First-principles data

the gas-phase protolysis Mo(NH2)3Cl + NH3 → Mo(NH2)4 + HCl
functional: CCSD(T)//ωB97X-D3(BJ)
remark: the same calculation in ωB97M-V missed its lab check on transition metals' reaction enthalpies
298 K reaction enthalpy: 82.4 kJ mol⁻¹

gas-phase oxidative addition MoHCp(CO)2 + H2 → MoH3Cp(CO)2
functional: r2SCAN-D4//ωB97X-D3(BJ)
remark: the same calculation in ωB97M-V missed its lab check on transition metals' reaction enthalpies
298 K reaction enthalpy: -112.5 kJ mol⁻¹

the gas-phase ligand exchange ReF6 + BH3 → ReHF5 + BH2F
functional: r2SCAN-D4//ωB97X-D3(BJ)
remark: not checked against measurements; strong spin-orbit coupling is left out
298 K reaction enthalpy: -46.9 kJ mol⁻¹

gas-phase ligand exchange Sc(Me-amd)3 + AlH3 → ScH(Me-amd)2 + AlH2(Me-amd), Me-amd: N,N'-dimethylacetamidinate
functional: PW6B95-D3(BJ)//ωB97X-D3(BJ)
remark: not checked against measurements
298 K reaction enthalpy: -12.7 kJ mol⁻¹